Simulation summary

Calculations on AlH2(N(CH3)3) adsorbed on Al/Ru-terminated RuAl(110) with RPBE//rev-vdW-DF2 (remark: the same calculation in rev-vdW-DF2 missed its lab check) yield a formation energy relative to Al(s), CH4(g), NH3(g) and H2(g) of 0.85 eV. With rev-vdW-DF2, we obtain for adsorbed SiH2I on the silicon-terminated (110) surface of Mo3Si already bearing 3.7 PF3 per square nanometer (1.35 nm² cell) (remark: this method missed its lab check on clean surfaces) a ΔE_form with SiH4, HI and H2 gases as the energy reference of -1.67 eV. Calculations on CC(O)CCO adsorbed on Ir(100) with RPBE//rev-vdW-DF2 (remark: the same calculation in rev-vdW-DF2 missed its lab check) yield a ΔE_form with CH4, H2O and H2 gases as the energy reference of 7.17 eV. Calculations on titanium on the silicon site near the Si4O5N2/silicon(001) interface (1.5 Å into the amorphous Si4O5N2 from interface 2, at a site bonded to 1 N + 3 O, Fermi level at the VBM of Si, against hcp Ti and Si) with HSE06 (remark: one site in one model; a hybrid's energy for a metal is a doubtful reference; not checked against measurements) yield an E_form(q = 0) of -0.17 eV and an E_form(q = -1) of 1.75 eV. Calculations on amorphous indium gallium zinc oxide (In:Ga:Zn = 2:1:1 in atomic ratio) with interstitial oxygen (at a site where it rests at charge 0 as a peroxide ion, with O bonded to Ga at 2.05 Å, In at 2.49 Å, In at 2.60 Å, and O bonded to In at 2.15 Å, In at 2.21 Å, Fermi level at the conduction band minimum, against ½O2) with DD-PBE0 (remark: a learned potential made the glass; not checked against measurements, and a related check on crystals missed; a single hole may be bound too weakly; one site in one model; a lower form of another sort isn't counted) yield an E_form, charge state -1 of 0.43 eV. Calculations on a near-interface V_Si at SiO2/4H-SiC(1-100) (1.9 Å into the 4H-SiC from interface 1, at a site bonded to 4 C, Fermi level at the VBM of 4H-SiC, against Si) with HSE06 (remark: one site in one model; the defect moves or rebonds away from this site; its rebonding leaves an atom further out short of a bond; not checked against measurements) yield an E_form(q = +2) of 3.78 eV and an E_form(q = +1) of 4.87 eV. With HISS, we obtain for an O vacancy holding one H in amorphous In-La oxide (In:La = 5:1) (mean over sites, Fermi level at the conduction band minimum, against ½O2 and ½H2) (remark: a learned potential made the glass; not checked against measurements) an E_form, charge state +1 of 3.51 eV. With rev-vdW-DF2, we obtain for SiCl3/SiCl-covered δ-Ni2Si(100) (b < a < c, Ni-terminated, 5.7 SiCl/nm²) (1.05 nm² cell) (remark: this method missed its lab check on clean surfaces; the layer rearranges into a higher form than its reference, and a lower one may exist) a ΔE_form with HCl, SiH4 and H2 gases as the energy reference of -2.77 eV and a ΔΔE_ads vs. clean surface (positive = weaker binding) of 1.20 eV. Calculations on cyclo[C(CH3)CH2CH2CHCH] on the Al-terminated D0₂₃-ZrAl3 (110) facet with RPBE//rev-vdW-DF2 (remark: the same calculation in rev-vdW-DF2 missed its lab check) yield an energy of formation from CH4(g) and H2(g) of 6.35 eV. Calculations on interstitial O near the interface of SiO2 on the polar faces of Al0.25Ga0.75N (0.5 Å into the amorphous SiO2 from interface 2, the N face, (000-1), of Al0.25Ga0.75N against SiO2, bonded to 1 Ga + 1 Si at charge +2, bonded to 1 Ga + 1 Si at charge -2, Fermi level at the VBM of Al0.25Ga0.75N, against O2 molecules) with HISS (remark: one site in one model; its depth differs with its charge; not checked against measurements) yield an E_form(q = -1) of 3.85 eV. Calculations on Al(CH3)2 adsorbed on Al/Ni-terminated NiAl(110) precovered with 3.0 (EtCp) per nm² (1.64 nm² cell) with rev-vdW-DF2 (remark: this method missed its lab check on clean surfaces) yield an E_form (ref. Al(s), CH4(g), H2(g)) of 0.95 eV. Calculations on atomic N adsorbed on Si-terminated NbSi2(10-12) precovered with 3.9 Cl per nm² (1.53 nm² cell) with rev-vdW-DF2 (remark: this method missed its lab check on clean surfaces) yield an energy of formation from NH3(g) and H2(g) of -0.50 eV. Calculations on In on Al's site near the interface of Al2O3 on As-terminated In0.5Ga0.5As(001) (1.3 Å into the amorphous Al2O3 from interface 1, the upper As-terminated (001) face of In0.5Ga0.5As against Al2O3, at a site bonded to 4 O, Fermi level at the VBM of In0.5Ga0.5As, against tetragonal In and fcc Al) with r2SCAN (remark: one site in one model; not checked against measurements) yield an E_form(q = 0) of 2.81 eV. With RPBE//rev-vdW-DF2, we obtain for COOH* on CO-precovered Ru(10-15), 8.9 CO nm⁻² (1.35 nm² cell) (remark: the same calculation in rev-vdW-DF2 missed its lab check on clean surfaces; the layer rearranges into a higher form than its reference, and a lower one may exist; the search may have missed a lower arrangement of the layer) a ΔE_form with H2O, CH4 and H2 gases as the energy reference of 2.63 eV and a ΔΔE_ads vs. clean surface (positive = weaker binding) of 1.15 eV. With HISS, we obtain for Cl_i in amorphous InGaZnO4 with a low mass density of 5.53 g/cm³ (at a site where it rests at charge -1 as a chloride ion, with Cl bonded to Zn at 2.23 Å, Zn at 2.44 Å, Fermi level at the conduction band minimum, against ½Cl2) (remark: a learned potential made the glass; not checked against measurements; one site in one model) an E_form, charge state -1 of -1.87 eV. With optB88-vdW//rev-vdW-DF2, we obtain for SiH3 on Cp-precovered Mo(110) (2.3 Cp/nm²) (1.75 nm² cell) (remark: the same calculation in rev-vdW-DF2 missed its lab check on clean surfaces) an energy of formation from SiH4(g) and H2(g) of -2.10 eV. Calculations on SiF(ads) on Pt(111) with r²SCAN+rVV10//rev-vdW-DF2 (remark: the same calculation in rev-vdW-DF2 missed its lab check) yield a ΔE_form with HF, SiH4 and H2 gases as the energy reference of -3.87 eV. With HISS, we obtain for an O vacancy near the interface of SiO2 on Si3N4 (model 2) (5.4 Å into the amorphous SiO2 from interface 1, at a site bonded to 2 Si, Fermi level at the VBM of amorphous Si3N4, against O2 molecules) (remark: one site in one model; its rebonding leaves an atom further out short of a bond; not checked against measurements) an E_form(q = +2) of 3.99 eV. With HISS, we obtain for a Ge vacancy near the SiO2/strained Si0.5Ge0.5(001) interface (in-plane lattice parameter of Si) (2.0 Å into the Si0.5Ge0.5 from interface 2, at a site bonded to 1 Ge + 3 Si, Fermi level at the VBM of Si0.5Ge0.5, against Ge) (remark: one site in one model; the defect moves or rebonds away from this site; its rebonding leaves an atom further out short of a bond; not converged with the cell's size; not checked against measurements) an E_form(q = -3) of 6.09 eV. With RPBE//rev-vdW-DF2, we obtain for COOH adsorbed on Rh(211) precovered with 1.7 hfac per nm² (1.78 nm² cell, hfac: hexafluoroacetylacetonate) (remark: the same calculation in rev-vdW-DF2 missed its lab check on clean surfaces; the layer has a lower arrangement that the search missed; the search may have missed a lower arrangement of the layer) a ΔE_form with H2O, CH4 and H2 gases as the energy reference of 1.61 eV. With rev-vdW-DF2, we obtain for Rh(CO) adsorbed on Al/Rh-terminated RhAl(110) precovered with 5.9 Al(CH3) per nm² (1.01 nm² cell) (remark: this method missed its lab check on clean surfaces) a formation energy relative to Rh(s), CH4(g), H2O(g) and H2(g) of -0.25 eV and a ΔΔE_ads vs. clean surface (positive = weaker binding) of -1.98 eV. Calculations on Hf/N-terminated HfN(100) with adsorbed Hf(N(CH3)2)4(NH3) with RPBE//rev-vdW-DF2 (remark: the same calculation in rev-vdW-DF2 missed its lab check) yield a formation energy relative to Hf(s), CH4(g), NH3(g) and H2(g) of 7.82 eV. Calculations on F occupying the oxygen site in amorphous 1:4:1 In-Ga-Zn oxide (at an O site originally bonded to Ga at 1.82 Å, Ga at 2.03 Å, Ga at 2.18 Å, In at 2.34 Å, Fermi level at the conduction band minimum, against ½F2 and ½O2) with HISS (remark: a learned potential made the glass; not checked against measurements; one site in one model) yield an E_form, charge state +1 of 0.19 eV and an E_form, charge state -1 of 0.07 eV. With optB88-vdW//rev-vdW-DF2, we obtain for atomic H adsorbed on Al-terminated γ-TiAl(110) precovered with 17.5 Al per nm² (1.37 nm² cell) (remark: the same calculation in rev-vdW-DF2 missed its lab check on clean surfaces) an E_f [reference species: H2(g)] of -0.09 eV and a ΔΔE_ads vs. clean surface (positive = weaker binding) of 0.46 eV. Calculations on Ti(CH3)Cl adsorbed on Ti5Si3(0001) exposing both Si and Ti atoms with RPBE//rev-vdW-DF2 (remark: the same calculation in rev-vdW-DF2 missed its lab check; the program warned about an electronic state) yield a formation energy relative to Ti(s), CH4(g), HCl(g) and H2(g) of -1.76 eV. Calculations on Ni(CH3CH(CH2)NC(CH3)NCH(CH3)CH3)(iPr-amd) adsorbed on Ni/Si-terminated NiSi(010) (axes b < a < c) (iPr-amd: N,N'-diisopropylacetamidinate) with optB88-vdW//rev-vdW-DF2 (remark: the same calculation in rev-vdW-DF2 missed its lab check; the surface itself rearranges; some starts fell apart, so it may be short-lived) yield a formation energy relative to Ni(s), CH4(g), NH3(g) and H2(g) of 9.90 eV. Calculations on the Ta(CH3)2(NH)Cl2 adsorbate on an ε-TaN(10-11) slab with N termination with RPBE//rev-vdW-DF2 (remark: the same calculation in rev-vdW-DF2 missed its lab check; some starts fell apart, so it may be short-lived) yield an energy of formation from Ta(s), CH4(g), HCl(g), NH3(g) and H2(g) of -2.37 eV. With optB88-vdW//rev-vdW-DF2, we obtain for Al(CH3CH(CH2)CH3)2 adsorbed on Al-terminated Ni2Al3(10-11) (remark: the same calculation in rev-vdW-DF2 missed its lab check) an E_form (ref. Al(s), CH4(g), H2(g)) of 3.69 eV. Calculations on Ga-on-Al substitution close to the Al2O3/Al0.25Ga0.75N(0001) heterointerface (4.8 Å into the amorphous Al2O3 from interface 1, the Ga face, (0001), of Al0.25Ga0.75N against Al2O3, at a site bonded to 4 O, Fermi level at the VBM of Al0.25Ga0.75N, against α-Ga and fcc Al) with HSE06 (remark: one site in one model; a hybrid's energy for a metal is a doubtful reference; not checked against measurements) yield an E_form(q = 0) of 2.73 eV, an E_form(q = -1) of 6.92 eV and an E_form(q = -2) of 10.31 eV. With HISS, we obtain for near-interface N_O in an a-HfO2/a-InGa3Zn2O8 stack (2.3 Å into the amorphous InGa3Zn2O8 from interface 1, at a site bonded to 2 Ga + 1 In, Fermi level at the VBM of amorphous InGa3Zn2O8, against N2 molecules and O2 molecules) (remark: one site in one model; includes a wider rearrangement of the stack; not converged with the cell's size; its depth differs with its charge; not checked against measurements) an E_form(q = +5) of -8.45 eV and an E_form(q = +4) of -7.10 eV. With RPBE//rev-vdW-DF2, we obtain for SiFI2 on ZrSi2(021) (axes c < a < b), Si termination (remark: the same calculation in rev-vdW-DF2 missed its lab check) a formation energy referenced to gas-phase HF, SiH4, HI and H2 of -2.52 eV. With HISS, we obtain for chlorine substituting for oxygen in amorphous indium zinc oxide with In:Zn = 1:5 (mean over sites, Fermi level at the conduction band minimum, against ½Cl2 and ½O2) (remark: a learned potential made the glass; not checked against measurements; some sites trap no further electrons) an E_form, charge state +1 of 1.37 eV.